First-principles data

Ti₆Os₇Al₁₆ in Fm-3m, cubic
functional: r²SCAN
net magnetic moment: 0.0 μB/atom

CuAsTeO₆ in P-31c, trigonal
functional: r2SCAN+U
net magnetic moment: 0.0 μB/atom

NbV₅Ga₂ in Pbam, orthorhombic
functional: r²SCAN
net magnetic moment: 0.1 μB/atom

Mn₅S₈ in C2/m, monoclinic
functional: r²SCAN
net magnetic moment: 0.7 μB/atom